First-principles data

Compound & Method & Remark & Bond dissociation energy at 0 K [eV] \\
\hline
gas-phase dissociation Se(SiMe3)Cl → SeCl + SiMe3 & r²SCAN-D4//ωB97X-D3(BJ) & not checked against measurements & 3.22 \\
gas-phase dissociation SiPhCl3 → SiCl3 + Ph & r²SCAN-D4//ωB97X-D3(BJ) & not checked against measurements & 4.01 \\